Calculated properties

At the HSE06 + one-dimensional multiphonon theory level, a lithium atom occupying a zirconium lattice site (Li_Zr) in monoclinic ZrO₂ (spin magnetic moments of 1 and 0 μB in charge states -2 and -3, respectively) (remark: one charge is never the lowest (negative U); the host also self-traps holes; from an extrapolated curve; near or past the s-wave limit, so it only shows fast capture; such values missed their lab check badly, and real capture can be far faster) shows a direct multiphonon capture cross-section at 300 K (hole capture at charge -3) of 2.9e-12 cm², a direct multiphonon capture cross-section at 150 K (hole capture at charge -3) of 6.2e-12 cm², a direct multiphonon capture cross-section at 450 K (hole capture at charge -3) of 1.7e-12 cm², a direct multiphonon capture coefficient at 300 K (hole capture at charge -3) of 1.8e-05 cm³/s and an activation energy of the capture cross-section near 300 K (hole capture at charge -3) of -0.03 eV.
At the DD-r²SCAN + one-dimensional multiphonon theory with HSE06 coupling level, a silver atom occupying a gallium lattice site (Ag_Ga) in beta-Ga₂O₃ (6-fold O-coordinated Ga site, mean distance 2.00 Å, total magnetic moment 1 μB for q = +1 and 2 μB for q = 0) (remark: the host also self-traps holes; from an extrapolated curve; such values missed their lab check badly, and real capture can be far faster) shows a direct multiphonon capture cross-section at 300 K (hole capture at charge 0) of 9.2e-16 cm².
According to HISS + one-dimensional multiphonon theory with HSE06 coupling, a carbon self-interstitial (Cᵢ) in 4H-SiC (P6₃mc, #186) (spin magnetic moments of 0 and 1 μB in charge states +2 and +1, respectively) (remark: from an extrapolated curve; other routes probably dominate; such values missed their lab check badly, and real capture can be far faster) has a direct multiphonon capture cross-section at 300 K (electron capture at charge +2) of 2.6e-24 cm².
At the HISS + one-dimensional multiphonon theory with HSE06 coupling level, a lead atom occupying a silicon lattice site (Pb_Si) in beta-Si₃N₄ (spin magnetic moments of 1 and 0 μB in charge states -1 and -2, respectively) (remark: one charge is never the lowest (negative U); it has rearranged away from the named sites; one vibration describes it poorly; from an extrapolated curve; other routes probably dominate; such values missed their lab check badly, and real capture can be far faster) shows a direct multiphonon capture cross-section at 300 K (hole capture at charge -2) of 9.3e-23 cm².
At the DD-r²SCAN + one-dimensional multiphonon theory with HSE06 coupling level, a phosphorus atom occupying a silicon lattice site (P_Si) in alpha-quartz SiO₂ (net magnetization 1 μB (q = 0), 0 μB (q = -1), metastable geometry for q = 0) (remark: one charge is never the lowest (negative U); one vibration describes it poorly; such values missed their lab check badly, and real capture can be far faster) shows a direct multiphonon capture cross-section at 300 K (electron capture at charge 0) of 1.5e-15 cm².
At the HSE06 + one-dimensional multiphonon theory level, Sr on Ga's site in wurtzite GaN (P63mc) (net spin 2 μB at charge +1 and 1 μB at charge 0) (remark: the carrier changes its orbital on the way; such values missed their lab check badly, and real capture can be far faster) shows a direct multiphonon capture cross-section at 300 K (hole capture at charge 0) of 1.6e-15 cm², a direct multiphonon capture cross-section at 150 K (hole capture at charge 0) of 1.7e-15 cm², a direct multiphonon capture cross-section at 450 K (hole capture at charge 0) of 1.5e-15 cm², a direct multiphonon capture coefficient at 300 K (hole capture at charge 0) of 1.6e-08 cm³/s and an activation energy of the capture cross-section near 300 K (hole capture at charge 0) of 0.00 eV.
According to HSE06 + one-dimensional multiphonon theory, a vacant boron site (Va_B) in cubic BAs (F4̄3m, #216) (spin magnetic moments of 1 and 0 μB in charge states -2 and -3, respectively) (remark: the carrier changes its orbital on the way; such values missed their lab check badly, and real capture can be far faster) has a direct multiphonon capture cross-section at 300 K (electron capture at charge -2) of 9e-20 cm², a direct multiphonon capture cross-section at 150 K (electron capture at charge -2) of 4.2e-21 cm², a direct multiphonon capture cross-section at 450 K (electron capture at charge -2) of 3.6e-19 cm², a direct multiphonon capture coefficient at 300 K (electron capture at charge -2) of 1.8e-12 cm³/s and an activation energy of the capture cross-section near 300 K (electron capture at charge -2) of 0.10 eV.
At the DD-r²SCAN + one-dimensional multiphonon theory with HSE06 coupling level, a lead atom occupying a hafnium lattice site (Pb_Hf) in monoclinic HfO₂ (P2₁/c, #14) (spin magnetic moments of 1 and 0 μB in charge states -1 and -2, respectively) (remark: one charge is never the lowest (negative U); such values missed their lab check badly, and real capture can be far faster) shows a direct multiphonon capture cross-section at 300 K (electron capture at charge -1) of 2.8e-24 cm².
At the HSE06 + one-dimensional multiphonon theory level, Sb on Al's site in alpha-Al2O3 (R-3c) (net spin 1 μB at charge +1 and 0 μB at charge 0) (remark: one charge is never the lowest (negative U); from an extrapolated curve; other routes probably dominate; such values missed their lab check badly, and real capture can be far faster) shows a direct multiphonon capture cross-section at 300 K (electron capture at charge +1) of 3.3e-21 cm², a direct multiphonon capture cross-section at 150 K (electron capture at charge +1) of 1e-21 cm², a direct multiphonon capture cross-section at 450 K (electron capture at charge +1) of 2.2e-20 cm², a direct multiphonon capture coefficient at 300 K (electron capture at charge +1) of 6.2e-14 cm³/s and an activation energy of the capture cross-section near 300 K (electron capture at charge +1) of 0.09 eV.
At the r²SCAN + one-dimensional multiphonon theory with HSE06 coupling level, vanadium in an interstitial position in c-Si (spin magnetic moments of 4 and 5 μB in charge states +1 and 0, respectively) (remark: the spin is unsure; this level is far from its measurements; other routes probably dominate; such values missed their lab check badly, and real capture can be far faster) shows a direct multiphonon capture cross-section at 300 K (electron capture at charge +1) of 1.3e-17 cm².
At the HSE06 + one-dimensional multiphonon theory level, a chromium atom occupying a gallium lattice site (Cr_Ga) in InGaZnO₄ (P2/m, #10) (no cation disorder, net spin moment per supercell 1 μB in charge state +2 and 2 μB in charge state +1) (remark: the carrier changes its orbital on the way; other routes probably dominate; such values missed their lab check badly, and real capture can be far faster) shows a direct multiphonon capture cross-section at 300 K (electron capture at charge +2) of 8.2e-21 cm², a direct multiphonon capture cross-section at 150 K (electron capture at charge +2) of 1.1e-21 cm², a direct multiphonon capture cross-section at 450 K (electron capture at charge +2) of 6e-20 cm², a direct multiphonon capture coefficient at 300 K (electron capture at charge +2) of 1.9e-13 cm³/s, an activation energy of the capture cross-section near 300 K (electron capture at charge +2) of 0.11 eV and a direct multiphonon capture cross-section at 300 K (hole capture at charge +1) of 4.2e-22 cm².
At the HSE06 + one-dimensional multiphonon theory level, a vacant germanium site (Va_Ge) in zinc-blende Si₀.₅Ge₀.₅ (ordered compound, not a random alloy, M_tot(q = -1) = 1 μB, M_tot(q = -2) = 2 μB) (remark: the same atoms are lower as another defect; the spin is unsure; from an extrapolated curve; other routes probably dominate; such values missed their lab check badly, and real capture can be far faster) shows a direct multiphonon capture cross-section at 300 K (hole capture at charge -2) of 1.2e-21 cm², a direct multiphonon capture cross-section at 450 K (hole capture at charge -2) of 4.2e-19 cm², a direct multiphonon capture coefficient at 300 K (hole capture at charge -2) of 2.1e-14 cm³/s and an activation energy of the capture cross-section near 300 K (hole capture at charge -2) of 0.43 eV.